| Crystal | Space group | System | Theory | Remark | Result |
|---|---|---|---|---|---|
| GeBi4Te7 | P-3m1, #164 | - | vdW-DF-cx | - | hole effective mass (harmonic mean over directions) 0.072 m_e |
| Hf3GeO8 | Cmmm, #65 | - | SCAN | doubtful | hole effective mass (harmonic mean over directions) 0.828 m_e |
| alpha-Si3N4 | P31c, #159 | (0001) biaxial strain, ε = -2% | DFT (PBE) | - | hole effective mass (harmonic mean over directions) 1.537 m_e |
| CsBiF4 | R-3m | at 1.5 GPa | DFT-LDA | - | hole effective mass (harmonic mean over directions) 1.633 m_e |
| TiSiC2 | R3m, #160 | (0001) biaxial strain, ε = -2% | WC | - | hole effective mass (harmonic mean over directions) 1.373 m_e |
| Li2ZrSeO6 | R3, #146 | - | r2SCAN meta-GGA | doubtful | hole effective mass (harmonic mean over directions) 2.853 m_e |
| LiC | Immm, #71 | - | DFT (PBE) | - | hole effective mass (harmonic mean over directions) 1.855 m_e |
| W2Mo2S7Se | Pm, #6 | uniaxial [010] strain of -2% | GFN1-xTB (tight binding) | - | hole effective mass (harmonic mean over directions) 0.947 m_e; elastic strain energy 3.914 meV/atom; σ (uniaxial, tension positive) -3.640 GPa |
| BaSrZrSnO6 | F-43m, #216 | - | DFT (PBEsol) | doubtful | hole effective mass (harmonic mean over directions) 1.183 m_e |
| rutile GeO2 | P4_2/mnm, #136 | - | DFT (PBE) | - | hole effective mass (harmonic mean over directions) 1.334 m_e |
| Mg3GaAlO6 | R3m, #160 | uniaxial [0001] strain of +1% | DFT (PBE) | doubtful | hole effective mass (harmonic mean over directions) 2.809 m_e |
| Ba3Al2HfO8 | Cm | - | rSCAN | - | hole effective mass (harmonic mean over directions) 1.875 m_e |
| TaNbO5 | Cm, #8 | (001) plane strained biaxially by -2.25%, remaining dimensions unchanged | GLLB-SC | - | hole effective mass (harmonic mean over directions) 1.593 m_e |
| ordered Ge0.5Si0.5O2 | Cc, #9 | (001) biaxial strain, ε = -1.6% | DFT (PBEsol) | doubtful | hole effective mass (harmonic mean over directions) 3.980 m_e |
| rutile HfO2 | - | (001) biaxial strain, ε = +1.6% | rSCAN | - | hole effective mass (harmonic mean over directions) 2.059 m_e |
| SrCaZr2O6 | P4/mmm | - | DFT (PBEsol) | doubtful | hole effective mass (harmonic mean over directions) 1.248 m_e |
| Li2TaNbO6 | R3, #146 | (0001) biaxial strain, ε = -2% | DFT (PBEsol) | - | hole effective mass (harmonic mean over directions) 1.880 m_e; elastic strain energy 6.797 meV/atom; average in-plane stress (σ_xx + σ_yy)/2 (tensile > 0) -4.910 GPa |
| Y2HfTiO7 | Cm, #8 | (100) biaxial strain, ε = -0.5% | DFT (PBE) | - | hole effective mass (harmonic mean over directions) 1.562 m_e |
| cubic perovskite BaTiO3 | - | - | WC | doubtful | hole effective mass (harmonic mean over directions) 1.156 m_e |
| ordered Hf0.75Ti0.25O2 | I-42m, #121 | - | DFT (PBE) | - | hole effective mass (harmonic mean over directions) 1.580 m_e |
| BaNiF4 | Cmc21 | +1.5% uniaxial strain along [100], other dimensions held | LAK | doubtful | hole effective mass (harmonic mean over directions) 8.556 m_e |
| Sc2O3 | R3m, #160 | uniaxial [11-20] strain of +1.2% | DFT (PBE) | - | hole effective mass (harmonic mean over directions) 0.959 m_e; elastic strain energy 0.680 meV/atom; σ (uniaxial, tension positive) 1.520 GPa |
| CdMnSeTe | R3m | spins ferromagnetic | r2SCAN meta-GGA | - | hole effective mass (harmonic mean over directions) 0.215 m_e; largest single-site spin moment (m_max) 4.369 μB |
| ZnSnO2 | P4mm | - | DFT (PBE) | doubtful | hole effective mass (harmonic mean over directions) 0.984 m_e |
| Ga4Al3Sb7 | R3m, #160 | - | r2SCAN meta-GGA | - | hole effective mass (harmonic mean over directions) 0.111 m_e |
| Cd2HgZnS4 | P3m1, #156 | (0001) biaxial strain, ε = -1.6% | PBE+D3(BJ) | - | hole effective mass (harmonic mean over directions) 0.266 m_e; elastic strain energy 3.520 meV/atom; average in-plane stress (σ_xx + σ_yy)/2 (tensile > 0) -1.474 GPa |
| MgTiO3 | P4mm, #99 | - | PBE+D3(BJ) | doubtful | hole effective mass (harmonic mean over directions) 1.408 m_e |
| HgZn4Se4Te | Imm2 | -2.4% biaxial strain in the (001) plane | PBEsol+D3 | - | hole effective mass (harmonic mean over directions) 0.163 m_e; elastic strain energy 5.594 meV/atom; average in-plane stress (σ_xx + σ_yy)/2 (tensile > 0) -1.560 GPa |
| AgNO2 | Imm2, #44 | - | rVV10 | - | hole effective mass (harmonic mean over directions) 1.701 m_e |
| PbSO3 | P2_1/m, #11 | (010) biaxial strain, ε = +1.5% | LAK | - | hole effective mass (harmonic mean over directions) 2.634 m_e |
| ScGaAl2N4 | Cm, #8 | uniaxial [010] strain of -4.5% | DFT (PBEsol) | - | hole effective mass (harmonic mean over directions) 1.106 m_e; elastic strain energy 20.28 meV/atom; σ (uniaxial, tension positive) -12.65 GPa |
| Cd2ZnTe3 | Cm, #8 | uniaxial [001] strain of -1% | mBJ | - | hole effective mass (harmonic mean over directions) 0.323 m_e |